First-principles data

Formula & Method & Density [g/cm³] & Energy above competing phases [meV/atom] & Cohesive energy [eV/atom] \\
\hline
spinel CdRh$_{2}$O$_{4}$ & DFT (r2SCAN) & 7.46 & -52 & 4.38 \\